First-principles data

According to transition-state theory on HSE06-D3(BJ)//r2SCAN+rVV10 with a ωB97M-V cluster correction, the etch step (*O)2SiF2 + CF4(g) → (*O)SiF3 + *OCF3 (CF4 breaking the Si-O back bond) on amorphous SiO$_2$ with an areal fluorine density of 4.1 atoms/nm² (1.45 nm² slab cell, reaction at the Si with starting bonds of 1.56 and 1.58 Å to F and 1.60 and 1.61 Å to O, of which the 1.61 Å one is cleaved) (remark: r2SCAN+rVV10 missed its lab check on barriers; one patch of a glass that a learned potential made; one site of one small amorphous model; the surface is metastable, as it has a lower form) has a log base 10 of the number of barrier crossings per second per open site from the gas at 25 °C and 1 Torr of -51.9, a log base 10 of the number of barrier crossings per second per open site from the gas at 250 °C and 1 Torr of -28.8, a log base 10 of the number of barrier crossings per second per open site from the gas at 600 °C and 1 Torr of -16.3, a log₁₀[k(25 °C)/s⁻¹] for reaction from the adsorbed complex of -45.0 and a log₁₀[k(250 °C)/s⁻¹] for reaction from the adsorbed complex of -20.6.
At the ωB97M-V/SMD//B3LYP-D4 with no outer waters level, aqueous [FeCl2(OH)(H2O)2] (distorted trigonal bipyramidal, sextet) shows an IAO net charge q(Fe) of 1.74 e, an average Cl ligand charge (IAO) of -0.67 e, an intrinsic atomic orbital (IAO) charge of the hydroxo ligand of -0.60 e, an average IAO charge per water ligand of 0.10 e, a highest IAO charge on any H atom of 0.445 e and a spin population at the Fe center of 4.19.
At the LAK on r2SCAN geometries level, a Ga atom (bonded to 5 O; 3.36 Å from the defect) at an O vacancy (charge +2; the missing O was bonded to 2 Ga and 1 Zn; nearest metals Ga at 2.1 Å, Ga at 2.7 Å, Zn at 2.7 Å, Ga at 3.4 Å and Zn at 3.9 Å) in amorphous InGaZnO4 (cooled at 270 K/ps) (remark: such values missed their lab check; a learned potential made the glass) shows a gallium-71 quadrupolar coupling C_Q of 10.3 MHz.
According to PBEsol on HSE06 geometries, interstitial Ga in GaP (charge state +2, total spin 1/2, approximate point group Td (-43m)) has a sum of Ga atomic spin populations of 0.58 electrons and a sum of P atomic spin populations of 0.42 electrons.
According to ωB97M-V//r2SCAN+rVV10, the reaction O-H* + Hf(NMe2)4 → O-Hf(NMe2)3* + HNMe2 (Hf(NMe2)4 = tetrakis(dimethylamido)hafnium) at a full inhibitor layer of bis(dimethylamino)dimethylsilane (bound by SiMe2(NMe2)2 + H* → SiC4H12N* + C2H7N; 2.3 per nm²), less one molecule per cell, on hydroxylated monoclinic ZrO2(-111), with 4.5 bridging OH per nm² (1.33 nm² cell) (remark: not checked against measurements) has a transition-state energy relative to the separated reactants of -1.77 eV, an E$_{TS}$ − E$_{IS}$, with the adsorbed state as initial state (IS) of 0.52 eV, a shift of the transition-state energy by the inhibitor, inhibited less uninhibited surface, each at its best site of 0.87 eV, a reaction energy from the separated reactants to the adsorbed products of -2.48 eV and a ΔE, separated reactants → separated products of -2.82 eV.
At the PBE0-D3(BJ) level, gaseous TeH(OtBu) shows a magnitude of the dipole moment of 1.36 D, a highest occupied molecular orbital eigenvalue, ε$_{HOMO}$ of -6.19 eV, a computed energy difference between the LUMO and the HOMO of 4.69 eV, a zero point energy of 346.5 kJ mol⁻¹, a standard absolute molar entropy, 298 K of 386 J/(mol K) and a harmonic vibrational frequency of the most intense IR band of 1207 1/cm.
According to ωB97M-V//ωB97X-D3(BJ), the product-complex minimum on the gas-phase potential energy surface for NH$_3$ + SiF(OSiH$_3$)$_3$ → HF + Si(NH$_2$)(OSiH$_3$)$_3$ (singlet; second reactant: a molecular model of a fluoride; surface modeled: silica) (remark: not checked against measurements) has a H$_{rel}$ (298 K, separated reactants as zero) of 39.7 kJ mol⁻¹.
According to r2SCAN+rVV10, the reaction BH2* → BH* + H* (decomposition of an adsorbed fragment; the group's H moves to a surface Si atom that is three or more bonds from its site, and its B atom bonds to a surface Si atom that is two bonds from its site) at the two atoms of one dimer (Si-BH2 and Si-H) on otherwise clean Si(001)-(2×1) with one subsurface Ge atom directly below the reaction site (2.36 nm² supercell) (remark: the path was followed in a higher electronic state; the surface rearranged as it relaxed) has a ΔE$_{ZPE}$ of the reaction of 0.01 eV.